{"formula": "(11-20)-oriented Y2ScAlN4 surface", "sg": "R3m, No. 160", "case": "6.5 Å thick film", "xc": "DFT-LDA", "remark": "doubtful: it includes the strain energy of another functional's geometry", "surface energy [J/m²]": 2.26}
{"formula": "(11-20)-oriented ZrNb3C2N2 surface", "sg": "P3m1, No. 156", "case": "4.6 Å thick film", "xc": "PET-OMat-S (machine-learned potential)", "surface energy [J/m²]": 2.55}
{"formula": "(101)-oriented Mg2Zn surface", "sg": "I4/mmm, No. 139", "case": "9.3 Å thick film", "xc": "GGA-PBE", "surface energy [J/m²]": 0.83}
{"formula": "(001)-oriented W2Mo surface", "sg": "Fmmm, No. 69", "case": "20.2 Å thick film", "xc": "GGA-PBE", "surface energy [J/m²]": 3.20}
{"formula": "(110)-oriented GeNiSi surface", "sg": "F-43m, No. 216", "case": "9.9 Å thick film", "xc": "AM05", "remark": "doubtful: it includes the strain energy of another functional's geometry", "surface energy [J/m²]": 1.22}
{"formula": "(110)-oriented MoB4 surface", "sg": "Immm, No. 71", "case": "12.6 Å thick film", "xc": "r²SCAN", "surface energy [J/m²]": 2.06}
{"formula": "(010)-oriented GaAlO3 surface", "sg": "Cc, No. 9", "case": "11.2 Å thick film", "xc": "GGA-PBEsol", "surface energy [J/m²]": 1.09}
{"formula": "(11-20)-oriented TiTa3C3 surface", "sg": "R3m, No. 160", "case": "4.6 Å thick film", "xc": "DFT-LDA", "surface energy [J/m²]": 3.86}
{"formula": "(010)-oriented Si6C3SnGe2 surface", "sg": "Cm, No. 8", "case": "5.4 Å thick film", "xc": "GGA-PBE", "surface energy [J/m²]": 1.29}
{"formula": "(110)-oriented HfMoN2O2 surface", "sg": "C2/m, No. 12", "case": "11.2 Å thick film", "xc": "r2SCAN+rVV10", "remark": "doubtful: it includes the strain energy of another functional's geometry", "surface energy [J/m²]": 0.77}
{"formula": "AgY", "sg": "Pm-3m", "case": "(110) surface, 10.1 Å film", "xc": "r²SCAN", "surface energy [J/m²]": 1.08}
{"formula": "(10-10)-oriented HfTi2N3 surface", "sg": "P-3m1, No. 164", "case": "5.3 Å thick film", "xc": "BLYP", "remark": "doubtful: it includes the strain energy of another functional's geometry", "surface energy [J/m²]": 2.33}
{"formula": "(010)-oriented Sc5InN6 surface", "sg": "Cmmm, No. 65", "case": "6.8 Å thick film", "xc": "GGA-PBE", "surface energy [J/m²]": 1.16}
{"formula": "(100)-oriented LaRuSi3 surface", "sg": "I4mm, No. 107", "case": "8.5 Å thick film", "xc": "r²SCAN", "remark": "doubtful: it includes the strain energy of another functional's geometry", "surface energy [J/m²]": 1.33}
{"formula": "(110)-oriented Zr2CN surface", "sg": "P4/mmm, No. 123", "case": "6.9 Å thick film", "xc": "PET-MAD-S 1.6 (machine-learned potential)", "surface energy [J/m²]": 1.70}
{"formula": "(100)-oriented Li2CN2 surface", "sg": "I4/mmm, No. 139", "case": "5.6 Å thick film", "xc": "GGA-PBE", "surface energy [J/m²]": 0.36}